First-principles data

r2SCAN+rVV10 gives SiMeCl3 adsorbed on fluorinated α-Al2O3(0001), with 15.3 bridging F per nm² (undissociated, 0.73 molecules/nm²) a shortest adsorbate-surface Cl(ads)···Al(surf) contact (non-bonded) of 3.80 Å, a largest Δr(Si–Cl) upon adsorption of 0.004 Å, a largest Δr(Si–C) upon adsorption of -0.002 Å and a largest Δr(C–H) upon adsorption of -0.001 Å.
r2SCAN+rVV10 predicts that SiMe2Cl2 adsorbed on bare NiAl(110) (coverage 1.08 per nm², intact) (remark: at best metastable, as a reacted form is lower in r2SCAN+rVV10) has a shortest adsorbate-surface Cl(ads)···Al(surf) contact (non-bonded) of 3.26 Å and a largest Δr(Si–Cl) upon adsorption of 0.024 Å.